We ran isotropic Eliashberg theory in PBEsol on La3SbN (#221) and found that its isotropic Eliashberg T_c is 4.8 K. When NbTaO2Br4 (#1) is calculated with r2SCAN+D4, the ρ is 5.61 g/cc and the energy above the convex hull of competing phases is 20 meV per atom. We ran r²SCAN on the lithium calcium fluoride Li2CaF4 (#139) and found that its ΔH_f is -3.60 eV per atom. When the sodium hafnium selenide NaHfSe2 (#166) is calculated with r2SCAN+rVV10, from the optical spectrum, the plasma frequency of the conduction electrons is 4.00 eV.